Calculated properties

monoclinic HfO$_{2}$, lutetium–tungsten defect pair ($\mathrm{Lu_{Hf}}$–$\mathrm{W_{Hf}}$), charge 0, spin 1/2, about C1 symmetry, nucleus: W with 7 O at 1.92 to 2.22 Å, part of the defect and with the most spin by PBEsol on HSE06 geometries → net spin on the atom (in its Voronoi cell) 0.688 electrons
O vacancy near the interface of amorphous Al$_{2}$O$_{3}$ on monolayer MoS$_{2}$, 2.8 Å from interface 2 in a-Al$_{2}$O$_{3}$, coordinated by 3 Al by r2SCAN+rVV10 (remark: one site in one model; one charge is only metastable; includes a wider rearrangement of the stack; the same calculation in HSE06 missed its lab check) → transition level above valence band of monolayer MoS2 (+1/0) 2.08 eV
β-Si$_{3}$N$_{4}$(0001) with surface Si-H and NH densities of 6.0 and 6.0 nm⁻², etch step (*N)2(*NH)SiH + HF(g) → (*N)2(*NH)SiF + H2(g) (HF replacing H), 1.50 nm² surface cell by transition-state theory on rev-vdW-DF2//r2SCAN+rVV10 (remark: r2SCAN+rVV10 missed its lab check on barriers) → log10 of the rate of crossing the barrier in s⁻¹ (from the gas at 1 Torr, per free site, 25 °C) -15.3, log10 of the rate of crossing the barrier in s⁻¹ (from the gas at 1 Torr, per free site, 250 °C) -7.6, log10 of the rate of crossing the barrier in s⁻¹ (from the gas at 1 Torr, per free site, 600 °C) -3.4, log10 of the rate constant of crossing the barrier in s⁻¹ (from the adsorbed state, 25 °C) -12.7, log10 of the rate constant of crossing the barrier in s⁻¹ (from the adsorbed state, 250 °C) -1.9, log10 of the rate constant of crossing the barrier in s⁻¹ (from the adsorbed state, 600 °C) 3.9
W_Hf near the amorphous HfO$_{2}$/WS$_{2}$ monolayer heterointerface, 2.2 Å into the amorphous HfO2 from interface 1, at a site bonded to 7 O, Fermi level at the VBM of monolayer WS2, against bcc W and hcp Hf by r2SCAN+rVV10 (remark: one site in one model; the defect moves or rebonds away from this site; not checked against measurements) → formation energy (charge 0) 6.03 eV, formation energy (charge -1) 7.72 eV
V_As–H complex near the pseudomorphic In$_{0.5}$Ga$_{0.5}$As/InP(001) interface, 0.8 angstroms inside the In$_{0.5}$Ga$_{0.5}$As from interface 1 by r²SCAN (remark: one site in one model; one charge is only metastable; its depth differs with its charge; the same calculation in HSE06 missed its lab check) → transition level above valence band of In0.5Ga0.5As (+2/+1) 0.23 eV, transition level above valence band of In0.5Ga0.5As (+2/0) -0.07 eV
zinc-blende GaAs (F-43m), Ga on As's site next to Ga on As's site, charge 0, spin 1, about Cs symmetry, nucleus: Ga with 4 As at 2.45 to 2.47 Å, 6.13 Å from the atom with the most spin by r2SCAN on HSE06 geometries (remark: the ground state is unsure) → net spin on the atom (in its Voronoi cell) 0.038 electrons
H-covered Ge(001)-2×1, reaction GeH3SiH3(g) + H* → SiH3* + GeH4(g) (exchange with a surface group; the molecule's Si atom gives one of its own H atoms to the leaving group, and takes the surface's) at a surface Ge atom, 2.56 nm² cell by RPBE//r2SCAN+rVV10 (remark: not checked against measurements; a higher saddle may lie on the way; a lower path may exist) → activation barrier (from the adsorbed state) 2.44 eV, transition-state energy (relative to the separated reactants) 2.81 eV, reverse barrier (from the adsorbed products) 2.71 eV, overall barrier (largest rise from any state to a later one, desorption included) 2.81 eV
GaP, oxygen–tellurium defect pair ($\mathrm{O_{P}}$–$\mathrm{Te_{P}}$), charge +1, spin 1/2, about C1 symmetry, nucleus: Te with 4 Ga at 2.63 to 2.67 Å, part of the defect, 4.43 Å from the atom with the most spin by HSE06 (remark: this charge is never the stable one; the isotropic part lacks core polarization; in a test radical the isotropic part was over 25% off the all-electron value) → principal ¹²⁵Te hyperfine value (smallest in size) 4.81 MHz, principal ¹²⁵Te hyperfine value (middle in size) 7.03 MHz, principal ¹²⁵Te hyperfine value (largest in size) -19.1 MHz
gas-phase reaction between Pt(CH$_{3}$)$_{2}$(CO)$_{2}$ and atomic O yielding Pt(CH$_{2}$)(CH$_{3}$)(CO)$_{2}$ and OH by abstraction by transition-state theory with Eckart tunneling on PBE0-D3(BJ)//ωB97X-D3(BJ) (remark: not checked against measurements) → log10 of the rate constant in cm³ molecule⁻¹ s⁻¹ (100 °C, high-pressure limit) -11.1, log10 of the rate constant in cm³ molecule⁻¹ s⁻¹ (200 °C, high-pressure limit) -11.2, log10 of the rate constant in cm³ molecule⁻¹ s⁻¹ (300 °C, high-pressure limit) -11.3, log10 of the rate constant in cm³ molecule⁻¹ s⁻¹ (400 °C, high-pressure limit) -11.3
OsAl (Pm-3m), Cl at a vacancy of Os near Os on Al's site by RPBE + defect scattering theory (remark: not checked against measurements; spin-orbit coupling would change it) → residual resistivity in the dilute limit 15.7 μΩ cm per at.%
GeH(GeH$_{3}$)$_{2}$–OH + H$_{3}$PO$_{4}$ reaction in water (Ge–O cleavage, cluster model of Ge), extra explicit waters: 3, etchant: 1 M, mechanism: associative by LC-ωPBE-D3(BJ)/SMD//B3LYP-D4 (remark: this method missed its lab check; rough, as its top isn't a saddle) → log10 of the Eyring rate per bond in s⁻¹ (25 °C, 1 mol/L of etchant) 4.4
AlN, hafnium–titanium defect pair ($\mathrm{Hf_{Al}}$–$\mathrm{Ti_{Al}}$), charge 0, spin 1, about C1 symmetry, nucleus: N with 3 Al at 1.88 to 1.90 Å and 1 Hf at 2.09 Å, 4.8 Å from the atom with the most spin by PBEsol on HSE06 geometries → isotropic ¹⁴N hyperfine coupling a 2.82 MHz, axial ¹⁴N hyperfine coupling b (A∥ = a + 2b) 0.55 MHz, quadrupole coupling eQVzz/h of ¹⁴N -0.75 MHz, net spin on the atom (in its Voronoi cell) 0.034 electrons
cubic Nb (Im$\bar{3}$m), S interstitial at the 1/2⟨111⟩ edge dislocation, b = 1/2⟨111⟩, ξ ∥ ⟨112⟩, (110) glide plane, defect repeated periodically every 8.0 Å along the line by GGA-PBEsol → distance from S to its nearest atom (in the bulk) 2.25 Å, Löwdin charge of S (in the bulk) 0.23 e
In interstitial near the amorphous Al$_{2}$O$_{3}$/amorphous InGa$_{3}$Zn$_{2}$O$_{8}$ interface, 1.0 Å into the amorphous Al2O3 from interface 1, bonded to 4 O at charge +3 by TASK (remark: one site in one model; shallow levels aren't counted; includes a wider rearrangement of the stack; the defect moves or rebonds away from this site) → stable charge across the gap of amorphous InGa3Zn2O8 3 e
a shorted capacitor of tetragonal (P4mm) BaTiO3 (001) between TiC(001) electrodes, 17 cation planes thick, ending in BaO, rock-salt TiC strained to fit the film, abrupt single-domain model by PBEsol in Quantum ESPRESSO on r2SCAN+rVV10 geometries (remark: the same calculation in HSE06 missed its lab check; the electrode is strained by up to 8.2%; carriers spilled into the film in r2SCAN+rVV10, so barriers and fields reflect a pinned band edge, not the interface) → electron barrier (interface that the polarization points away from) -0.21 eV, electron barrier (interface that the polarization points toward) 0.01 eV, hole barrier (interface that the polarization points away from) 2.04 eV, hole barrier (interface that the polarization points toward) 1.82 eV
Ge in place of one Ti atom in the top plane of the Si/Ti-terminated C54-TiSi2(131) surface, axes a < b < c by rev-vdW-DF2 (remark: this method missed its lab check on pure metals) → substitution energy (Ge taken from solid Ge, Ti returned to solid Ti) 1.14 eV, segregation energy (from the like site 4.6 Å deep, negative if this site is favored) -2.79 eV